PBEsol on r2SCAN geometries gives lanthanum interstitial in amorphous TiSi (relaxation started from the biggest holes in the network, averaged over sites) (remark: the same calculation in r2SCAN missed its lab check; a learned potential made the glass; some hops end in hardly any well; single hops understate the barrier to diffusion) a minimum single-hop barrier of 2.33 eV and a saddle-point solution energy of the lowest-barrier hop vs. bulk La of 3.23 eV. HSE06 predicts that C on O's site next to La on Hf's site in monoclinic HfO2 in P21/c (in its lowest form at each charge) (remark: the supercell may bias an open shell's anisotropy; it may have changed its form; not checked against measurements) has a formation enthalpy change of the defect in charge state 0 with -2% equibiaxial strain in the (001) plane of 324 meV.